{"compound": "zinc-blende GeSi", "space_group": "F-43m", "system": "Zr_Ge, modeled as ordered, 1 x 10^20 uncharged defects per cm^3, with off-centering of the zirconium atom", "method": "r2SCAN + T-matrix and Boltzmann transport", "remark": "this method missed its lab check; the real, disordered material conducts heat much less well", "mean phonon-defect scattering rate at 0.5 THz (force-constant perturbation only) [ns⁻¹]": 0.041, "mean phonon-defect scattering rate at 1 THz (force-constant perturbation only) [ns⁻¹]": 0.70, "mean phonon-defect scattering rate at 1.5 THz (force-constant perturbation only) [ns⁻¹]": 4.4, "mean phonon-defect scattering rate at 2 THz (force-constant perturbation only) [ns⁻¹]": 25, "mean phonon-defect scattering rate at 3 THz (force-constant perturbation only) [ns⁻¹]": 100, "mean phonon-defect scattering rate at 4 THz (force-constant perturbation only) [ns⁻¹]": 67}
{"compound": "alpha-Al2O3", "space_group": "R-3c", "system": "Ag on Al's site, charge -2, Ag relaxed off the site, no free-carrier scattering, 1e20 defects/cm³", "method": "PBEsol (partly with r2SCAN force constants) + T-matrix and Boltzmann transport", "remark": "the same calculation in r2SCAN missed its lab check on dopants that give free carriers; the defect's scattering is probably a little low", "mean phonon-defect scattering rate at 2 THz (force-constant perturbation only) [ns⁻¹]": 1.3, "mean phonon-defect scattering rate at 3 THz (force-constant perturbation only) [ns⁻¹]": 6.9, "mean phonon-defect scattering rate at 4 THz (force-constant perturbation only) [ns⁻¹]": 38, "mean phonon-defect scattering rate at 6 THz (force-constant perturbation only) [ns⁻¹]": 170, "mean phonon-defect scattering rate at 8 THz (force-constant perturbation only) [ns⁻¹]": 180, "mean phonon-defect scattering rate at 12 THz (force-constant perturbation only) [ns⁻¹]": 210}
{"compound": "α-Ga2O3", "space_group": "R-3c", "system": "P_Ga, q = +2, n_def = 1 × 10²⁰ cm⁻³, no scattering by free carriers", "method": "HSE06 (partly with r2SCAN force constants) + T-matrix and Boltzmann transport", "remark": "the same calculation in r2SCAN missed its lab check on dopants that give free carriers; the defect's scattering is probably a little low", "mean phonon-defect scattering rate at 1.5 THz (force-constant perturbation only) [ns⁻¹]": 0.88, "mean phonon-defect scattering rate at 2 THz (force-constant perturbation only) [ns⁻¹]": 4.0, "mean phonon-defect scattering rate at 3 THz (force-constant perturbation only) [ns⁻¹]": 69, "mean phonon-defect scattering rate at 4 THz (force-constant perturbation only) [ns⁻¹]": 82, "mean phonon-defect scattering rate at 6 THz (force-constant perturbation only) [ns⁻¹]": 74, "mean phonon-defect scattering rate at 8 THz (force-constant perturbation only) [ns⁻¹]": 100}
{"compound": "3C-SiC", "space_group": "F-43m", "system": "Hf_Si, electrically neutral, 1x10^20 defects/cc", "method": "HSE06 (partly with r2SCAN force constants) + T-matrix and Boltzmann transport", "remark": "the same calculation in r2SCAN missed its lab check; from a small supercell, whose images affect the defect strongly", "mean phonon-defect scattering rate at 2 THz (force-constant perturbation only) [ns⁻¹]": 0.22, "mean phonon-defect scattering rate at 3 THz (force-constant perturbation only) [ns⁻¹]": 1.2, "mean phonon-defect scattering rate at 4 THz (force-constant perturbation only) [ns⁻¹]": 4.8, "mean phonon-defect scattering rate at 6 THz (force-constant perturbation only) [ns⁻¹]": 57, "mean phonon-defect scattering rate at 8 THz (force-constant perturbation only) [ns⁻¹]": 140, "mean phonon-defect scattering rate at 12 THz (force-constant perturbation only) [ns⁻¹]": 29}
{"compound": "cubic BAs", "system": "C_B, q = +1, n_def = 1 × 10²⁰ cm⁻³, no scattering by free carriers", "method": "r2SCAN + T-matrix and Boltzmann transport", "remark": "this method missed its lab check on dopants that give free carriers", "mean phonon-defect scattering rate at 1.5 THz (force-constant perturbation only) [ns⁻¹]": 0.0048, "mean phonon-defect scattering rate at 2 THz (force-constant perturbation only) [ns⁻¹]": 0.019, "mean phonon-defect scattering rate at 3 THz (force-constant perturbation only) [ns⁻¹]": 0.14, "mean phonon-defect scattering rate at 4 THz (force-constant perturbation only) [ns⁻¹]": 0.80, "mean phonon-defect scattering rate at 6 THz (force-constant perturbation only) [ns⁻¹]": 6.0, "mean phonon-defect scattering rate at 8 THz (force-constant perturbation only) [ns⁻¹]": 6.7}
{"compound": "3C-GaP", "system": "Ta_Ga, charge state 0, 2 unpaired spins, defect concentration 1e20 cm⁻³", "method": "HSE06 (partly with r2SCAN force constants) + T-matrix and Boltzmann transport", "remark": "the same calculation in r2SCAN missed its lab check; leaves out scattering by the defect's spin or reorientation; from a small supercell, whose images affect the defect strongly", "mean phonon-defect scattering rate at 0.5 THz (force-constant perturbation only) [ns⁻¹]": 0.0088, "mean phonon-defect scattering rate at 1 THz (force-constant perturbation only) [ns⁻¹]": 0.16, "mean phonon-defect scattering rate at 1.5 THz (force-constant perturbation only) [ns⁻¹]": 0.96, "mean phonon-defect scattering rate at 2 THz (force-constant perturbation only) [ns⁻¹]": 4.1, "mean phonon-defect scattering rate at 3 THz (force-constant perturbation only) [ns⁻¹]": 33}
{"compound": "m-ZrO2", "system": "Ga_Zr, q = -1, n_def = 1 × 10²⁰ cm⁻³, no scattering by free carriers", "method": "PBEsol (partly with r2SCAN force constants) + T-matrix and Boltzmann transport", "remark": "the same calculation in r2SCAN missed its lab check on dopants that give free carriers; the defect's scattering is probably a little low; the host's anharmonic force constants fit less well than usual", "mean phonon-defect scattering rate at 1.5 THz (force-constant perturbation only) [ns⁻¹]": 2.4, "mean phonon-defect scattering rate at 2 THz (force-constant perturbation only) [ns⁻¹]": 11, "mean phonon-defect scattering rate at 3 THz (force-constant perturbation only) [ns⁻¹]": 93, "mean phonon-defect scattering rate at 4 THz (force-constant perturbation only) [ns⁻¹]": 98, "mean phonon-defect scattering rate at 6 THz (force-constant perturbation only) [ns⁻¹]": 87, "mean phonon-defect scattering rate at 8 THz (force-constant perturbation only) [ns⁻¹]": 110}
{"compound": "diamond cubic Si", "system": "Zn_Si, q = -2, n_def = 1 × 10²⁰ cm⁻³, no scattering by free carriers", "method": "r2SCAN + T-matrix and Boltzmann transport", "remark": "this method missed its lab check on dopants that give free carriers", "mean phonon-defect scattering rate at 1 THz (force-constant perturbation only) [ns⁻¹]": 0.039, "mean phonon-defect scattering rate at 1.5 THz (force-constant perturbation only) [ns⁻¹]": 0.20, "mean phonon-defect scattering rate at 2 THz (force-constant perturbation only) [ns⁻¹]": 0.70, "mean phonon-defect scattering rate at 3 THz (force-constant perturbation only) [ns⁻¹]": 8.3, "mean phonon-defect scattering rate at 4 THz (force-constant perturbation only) [ns⁻¹]": 87, "mean phonon-defect scattering rate at 6 THz (force-constant perturbation only) [ns⁻¹]": 59}
{"compound": "wurtzite BeO", "space_group": "P63mc", "system": "P_O, neutral charge state, 1 unpaired electron, defect concentration 1 × 10²⁰ cm⁻³", "method": "r2SCAN + T-matrix and Boltzmann transport", "remark": "this method missed its lab check; leaves out scattering by the defect's spin or reorientation; the change in the bonds probably reaches beyond the atoms calculated", "mean phonon-defect scattering rate at 3 THz (force-constant perturbation only) [ns⁻¹]": 14, "mean phonon-defect scattering rate at 4 THz (force-constant perturbation only) [ns⁻¹]": 73, "mean phonon-defect scattering rate at 6 THz (force-constant perturbation only) [ns⁻¹]": 210, "mean phonon-defect scattering rate at 8 THz (force-constant perturbation only) [ns⁻¹]": 170, "mean phonon-defect scattering rate at 12 THz (force-constant perturbation only) [ns⁻¹]": 130, "mean phonon-defect scattering rate at 16 THz (force-constant perturbation only) [ns⁻¹]": 130}
{"compound": "BN", "space_group": "F-43m", "system": "Ni_B, charge state 0, 3 unpaired spins, defect concentration 1e20 cm⁻³", "method": "PBEsol (partly with r2SCAN force constants) + T-matrix and Boltzmann transport", "remark": "the same calculation in r2SCAN missed its lab check; leaves out scattering by the defect's spin or reorientation; from a small supercell, whose images affect the defect strongly", "mean phonon-defect scattering rate at 3 THz (force-constant perturbation only) [ns⁻¹]": 0.077, "mean phonon-defect scattering rate at 4 THz (force-constant perturbation only) [ns⁻¹]": 0.26, "mean phonon-defect scattering rate at 6 THz (force-constant perturbation only) [ns⁻¹]": 1.7, "mean phonon-defect scattering rate at 8 THz (force-constant perturbation only) [ns⁻¹]": 7.6, "mean phonon-defect scattering rate at 12 THz (force-constant perturbation only) [ns⁻¹]": 130, "mean phonon-defect scattering rate at 16 THz (force-constant perturbation only) [ns⁻¹]": 110}
{"compound": "rutile SnO2", "space_group": "P42/mnm", "system": "Hf_Sn, electrically neutral, 1x10^20 defects/cc", "method": "r2SCAN + T-matrix and Boltzmann transport", "remark": "this method missed its lab check", "mean phonon-defect scattering rate at 1.5 THz (force-constant perturbation only) [ns⁻¹]": 0.11, "mean phonon-defect scattering rate at 2 THz (force-constant perturbation only) [ns⁻¹]": 0.53, "mean phonon-defect scattering rate at 3 THz (force-constant perturbation only) [ns⁻¹]": 34, "mean phonon-defect scattering rate at 4 THz (force-constant perturbation only) [ns⁻¹]": 18, "mean phonon-defect scattering rate at 6 THz (force-constant perturbation only) [ns⁻¹]": 7.3, "mean phonon-defect scattering rate at 8 THz (force-constant perturbation only) [ns⁻¹]": 22}
{"compound": "wurtzite GaN", "system": "Y_Ga, electrically neutral, 1x10^20 defects/cc", "method": "HSE06 (partly with r2SCAN force constants) + T-matrix and Boltzmann transport", "remark": "the same calculation in r2SCAN missed its lab check; from a small supercell, whose images affect the defect strongly", "mean phonon-defect scattering rate at 1 THz (force-constant perturbation only) [ns⁻¹]": 0.17, "mean phonon-defect scattering rate at 1.5 THz (force-constant perturbation only) [ns⁻¹]": 0.94, "mean phonon-defect scattering rate at 2 THz (force-constant perturbation only) [ns⁻¹]": 3.6, "mean phonon-defect scattering rate at 3 THz (force-constant perturbation only) [ns⁻¹]": 43, "mean phonon-defect scattering rate at 4 THz (force-constant perturbation only) [ns⁻¹]": 91, "mean phonon-defect scattering rate at 6 THz (force-constant perturbation only) [ns⁻¹]": 23}
{"compound": "cubic diamond (C)", "system": "Sn_C, electrically neutral, 1x10^20 defects/cc", "method": "PBEsol (partly with r2SCAN force constants) + T-matrix and Boltzmann transport", "remark": "the same calculation in r2SCAN missed its lab check; from a small supercell, whose images affect the defect strongly", "mean phonon-defect scattering rate at 4 THz (force-constant perturbation only) [ns⁻¹]": 0.21, "mean phonon-defect scattering rate at 6 THz (force-constant perturbation only) [ns⁻¹]": 1.1, "mean phonon-defect scattering rate at 8 THz (force-constant perturbation only) [ns⁻¹]": 4.2, "mean phonon-defect scattering rate at 12 THz (force-constant perturbation only) [ns⁻¹]": 40, "mean phonon-defect scattering rate at 16 THz (force-constant perturbation only) [ns⁻¹]": 180, "mean phonon-defect scattering rate at 24 THz (force-constant perturbation only) [ns⁻¹]": 88}
{"compound": "rock-salt MgO", "system": "Na_Mg, q = -1, n_def = 1 × 10²⁰ cm⁻³, no scattering by free carriers", "method": "PBEsol (partly with r2SCAN force constants) + T-matrix and Boltzmann transport", "remark": "the same calculation in r2SCAN missed its lab check on dopants that give free carriers; the defect's scattering is probably a little low", "mean phonon-defect scattering rate at 2 THz (force-constant perturbation only) [ns⁻¹]": 0.047, "mean phonon-defect scattering rate at 3 THz (force-constant perturbation only) [ns⁻¹]": 0.26, "mean phonon-defect scattering rate at 4 THz (force-constant perturbation only) [ns⁻¹]": 0.85, "mean phonon-defect scattering rate at 6 THz (force-constant perturbation only) [ns⁻¹]": 5.3, "mean phonon-defect scattering rate at 8 THz (force-constant perturbation only) [ns⁻¹]": 44, "mean phonon-defect scattering rate at 12 THz (force-constant perturbation only) [ns⁻¹]": 83}
{"compound": "wurtzite AlN", "system": "K_Al, q = -2, n_def = 1 × 10²⁰ cm⁻³, no scattering by free carriers", "method": "r2SCAN + T-matrix and Boltzmann transport", "remark": "this method missed its lab check on dopants that give free carriers; the defect's scattering is probably a little low", "mean phonon-defect scattering rate at 2 THz (force-constant perturbation only) [ns⁻¹]": 1.7, "mean phonon-defect scattering rate at 3 THz (force-constant perturbation only) [ns⁻¹]": 17, "mean phonon-defect scattering rate at 4 THz (force-constant perturbation only) [ns⁻¹]": 220, "mean phonon-defect scattering rate at 6 THz (force-constant perturbation only) [ns⁻¹]": 170, "mean phonon-defect scattering rate at 8 THz (force-constant perturbation only) [ns⁻¹]": 120, "mean phonon-defect scattering rate at 12 THz (force-constant perturbation only) [ns⁻¹]": 110}
{"compound": "zinc-blende AlAs", "space_group": "F-43m", "system": "Si on Al's site, charge +1, no free-carrier scattering, 1e20 defects/cm³", "method": "r2SCAN + T-matrix and Boltzmann transport", "remark": "this method missed its lab check on dopants that give free carriers; the defect's scattering is probably a little low", "mean phonon-defect scattering rate at 0.5 THz (force-constant perturbation only) [ns⁻¹]": 0.0016, "mean phonon-defect scattering rate at 1 THz (force-constant perturbation only) [ns⁻¹]": 0.029, "mean phonon-defect scattering rate at 1.5 THz (force-constant perturbation only) [ns⁻¹]": 0.20, "mean phonon-defect scattering rate at 2 THz (force-constant perturbation only) [ns⁻¹]": 1.2, "mean phonon-defect scattering rate at 3 THz (force-constant perturbation only) [ns⁻¹]": 16, "mean phonon-defect scattering rate at 4 THz (force-constant perturbation only) [ns⁻¹]": 19}
{"compound": "wurtzite ZnO", "system": "As_Zn, q = +3, n_def = 1 × 10²⁰ cm⁻³, no scattering by free carriers", "method": "r2SCAN + T-matrix and Boltzmann transport", "remark": "this method missed its lab check on dopants that give free carriers; the defect's scattering is probably a little low", "mean phonon-defect scattering rate at 1.5 THz (force-constant perturbation only) [ns⁻¹]": 4.6, "mean phonon-defect scattering rate at 2 THz (force-constant perturbation only) [ns⁻¹]": 27, "mean phonon-defect scattering rate at 3 THz (force-constant perturbation only) [ns⁻¹]": 120, "mean phonon-defect scattering rate at 4 THz (force-constant perturbation only) [ns⁻¹]": 100}
{"compound": "zinc-blende GaAs", "space_group": "F-43m", "system": "W on Ga's site, charge +1, 2 unpaired electrons, no free-carrier scattering, 1e20 defects/cm³", "method": "PBEsol (partly with r2SCAN force constants) + T-matrix and Boltzmann transport", "remark": "the same calculation in r2SCAN missed its lab check on dopants that give free carriers; the defect's scattering is probably a little low; leaves out scattering by the defect's spin or reorientation", "mean phonon-defect scattering rate at 0.5 THz (force-constant perturbation only) [ns⁻¹]": 0.027, "mean phonon-defect scattering rate at 1 THz (force-constant perturbation only) [ns⁻¹]": 0.68, "mean phonon-defect scattering rate at 1.5 THz (force-constant perturbation only) [ns⁻¹]": 7.6, "mean phonon-defect scattering rate at 2 THz (force-constant perturbation only) [ns⁻¹]": 32, "mean phonon-defect scattering rate at 3 THz (force-constant perturbation only) [ns⁻¹]": 32, "mean phonon-defect scattering rate at 4 THz (force-constant perturbation only) [ns⁻¹]": 9.7}
{"compound": "β-Si3N4", "system": "Al_i, q = +3, n_def = 1 × 10²⁰ cm⁻³, no scattering by free carriers", "method": "r2SCAN + T-matrix and Boltzmann transport", "remark": "this method missed its lab check on dopants that give free carriers; the defect's scattering is probably a little low; this method makes the pure crystal's conductivity far too high", "mean phonon-defect scattering rate at 2 THz (force-constant perturbation only) [ns⁻¹]": 0.39, "mean phonon-defect scattering rate at 3 THz (force-constant perturbation only) [ns⁻¹]": 4.6, "mean phonon-defect scattering rate at 4 THz (force-constant perturbation only) [ns⁻¹]": 7.8, "mean phonon-defect scattering rate at 6 THz (force-constant perturbation only) [ns⁻¹]": 110, "mean phonon-defect scattering rate at 8 THz (force-constant perturbation only) [ns⁻¹]": 100, "mean phonon-defect scattering rate at 12 THz (force-constant perturbation only) [ns⁻¹]": 110}
{"compound": "ZB InP", "system": "Ti_In, q = +1, n_def = 1 × 10²⁰ cm⁻³, no scattering by free carriers", "method": "HSE06 (partly with r2SCAN force constants) + T-matrix and Boltzmann transport", "remark": "the same calculation in r2SCAN missed its lab check on dopants that give free carriers; the defect's scattering is probably a little low", "mean phonon-defect scattering rate at 0.5 THz (force-constant perturbation only) [ns⁻¹]": 0.039, "mean phonon-defect scattering rate at 1 THz (force-constant perturbation only) [ns⁻¹]": 0.96, "mean phonon-defect scattering rate at 1.5 THz (force-constant perturbation only) [ns⁻¹]": 7.8, "mean phonon-defect scattering rate at 2 THz (force-constant perturbation only) [ns⁻¹]": 26, "mean phonon-defect scattering rate at 3 THz (force-constant perturbation only) [ns⁻¹]": 23}
{"compound": "zinc-blende BP", "space_group": "F-43m", "system": "interstitial C, charge +1, 1 unpaired electron, no free-carrier scattering, 1e20 defects/cm³", "method": "PBEsol (partly with r2SCAN force constants) + T-matrix and Boltzmann transport", "remark": "the same calculation in r2SCAN missed its lab check on dopants that give free carriers; leaves out scattering by the defect's spin or reorientation; from a small supercell, whose images affect the defect strongly", "mean phonon-defect scattering rate at 1.5 THz (force-constant perturbation only) [ns⁻¹]": 0.20, "mean phonon-defect scattering rate at 2 THz (force-constant perturbation only) [ns⁻¹]": 0.69, "mean phonon-defect scattering rate at 3 THz (force-constant perturbation only) [ns⁻¹]": 4.9, "mean phonon-defect scattering rate at 4 THz (force-constant perturbation only) [ns⁻¹]": 27, "mean phonon-defect scattering rate at 6 THz (force-constant perturbation only) [ns⁻¹]": 140, "mean phonon-defect scattering rate at 8 THz (force-constant perturbation only) [ns⁻¹]": 83}
{"compound": "argutite (GeO2)", "system": "Y_Ge, q = -1, n_def = 1 × 10²⁰ cm⁻³, no scattering by free carriers", "method": "HSE06 (partly with r2SCAN force constants) + T-matrix and Boltzmann transport", "remark": "the same calculation in r2SCAN missed its lab check on dopants that give free carriers; the defect's scattering is probably a little low", "mean phonon-defect scattering rate at 1.5 THz (force-constant perturbation only) [ns⁻¹]": 3.8, "mean phonon-defect scattering rate at 2 THz (force-constant perturbation only) [ns⁻¹]": 28, "mean phonon-defect scattering rate at 3 THz (force-constant perturbation only) [ns⁻¹]": 12, "mean phonon-defect scattering rate at 4 THz (force-constant perturbation only) [ns⁻¹]": 76, "mean phonon-defect scattering rate at 6 THz (force-constant perturbation only) [ns⁻¹]": 100, "mean phonon-defect scattering rate at 8 THz (force-constant perturbation only) [ns⁻¹]": 130}
{"compound": "ZnInGaO4", "space_group": "R3m", "system": "P on Zn's site, ordered model, charge +3, no free-carrier scattering, 1e20 defects/cm³", "method": "r2SCAN + T-matrix and Boltzmann transport", "remark": "this method missed its lab check on dopants that give free carriers; the defect's scattering is probably a little low; the real, disordered material conducts heat much less well", "mean phonon-defect scattering rate at 0.5 THz (force-constant perturbation only) [ns⁻¹]": 0.15, "mean phonon-defect scattering rate at 1 THz (force-constant perturbation only) [ns⁻¹]": 2.7, "mean phonon-defect scattering rate at 1.5 THz (force-constant perturbation only) [ns⁻¹]": 19, "mean phonon-defect scattering rate at 2 THz (force-constant perturbation only) [ns⁻¹]": 100, "mean phonon-defect scattering rate at 3 THz (force-constant perturbation only) [ns⁻¹]": 110, "mean phonon-defect scattering rate at 4 THz (force-constant perturbation only) [ns⁻¹]": 130}